Simulation summary

[GGA-PBEsol] cadmium(II) selenide, nanosheet: E_vac − E_CBM = 4.70 eV
[HSE06@PBE] CdSn5O6, nanosheet, in the MgSn5O6 lattice (remark: doubtful): E_vac − E_CBM = 3.28 eV
[MS2] PtSSe, nanosheet, biaxially strained in plane by +0.8% (remark: doubtful): E_vac − E_CBM = 4.08 eV
[r²SCAN+D3(BJ)] diantimony tritelluride, nanosheet, biaxially strained in plane by +6%: E_vac − E_CBM = 5.06 eV
[GGA-PBEsol] W2MoTe2SSe3, sheet, +0.75% biaxial strain in its plane (remark: doubtful): E_vac − E_CBM = 3.77 eV
[GGA-PBE] germanium(II) selenide, nanosheet (remark: doubtful): E_vac − E_CBM = 3.31 eV
[HSEsol] BiSbTe3, nanosheet, biaxially strained in plane by +1.6% (remark: doubtful): E_vac − E_CBM = 4.65 eV
[GGA-PBEsol] SnSe, sheet: E_vac − E_CBM = 3.54 eV
[GGA-PBEsol] WMoS2Se2, nanosheet: E_vac − E_CBM = 3.75 eV
[GGA-PBE] diantimony trisulfide, nanosheet, uniaxial strain of -0.8% parallel to the shortest primitive vector: E_vac − E_CBM = 5.16 eV
[GGA-PBEsol] InGaSe2, nanosheet, biaxially strained in plane by +1.5% (remark: doubtful): E_vac − E_CBM = 4.44 eV
[GGA-PBEsol] GeSnS4, nanosheet: E_vac − E_CBM = 5.54 eV
[GGA-PBE] GeSb2Se2Te2, nanosheet, biaxially strained in plane by -1.5% (remark: doubtful): E_vac − E_CBM = 5.04 eV
[HSE06@PBE] molybdenum(IV) selenide, nanosheet, biaxially strained in plane by +2%: E_vac − E_CBM = 3.85 eV
[HSE03] SnBiGaSe4, nanosheet, in the SnBiSbSe4 lattice (remark: doubtful): E_vac − E_CBM = 5.33 eV
[TPSS] NiI2, sheet: E_vac − E_CBM = 4.83 eV